Calculated properties

| formula | symmetry | case | functional | result |
|---|---|---|---|---|
| Co2MnIn | Fm-3m | - | PET-OMat-S (machine-learned potential) | wavenumber of the lowest-lying optical phonon at the Brillouin zone centre (negative if imaginary) 192.2 1/cm |
| Ba4Pt2ZnCuSb4 | Imm2 | ε = -3% along [001], all other strain components zero | HSE06 | D(E) averaged from about 0.4 eV below to about 0.4 eV above E_F 0.140 states/eV per atom; E_strain 10.03 meV per atom; stress along the uniaxial loading direction (positive for tension) -3.722 GPa |
| Na2Fe2OS2 | I4/mmm | - | GGA-PBEsol | ΔE_f -0.8 eV per atom |
| VW2C2N | Amm2 | - | GGA-PBEsol | D(E) averaged from about 0.2 eV below to about 0.2 eV above E_F 0.143 states/eV per atom; Hill shear modulus 279.6 GPa; E_VRH 674.2 GPa; direction-averaged Drude plasma frequency 2.320 eV; orientation-averaged ρλ product 37.00 10⁻¹⁶ Ω m²; Poisson's ratio from the Hill-averaged bulk and shear moduli 0.206 |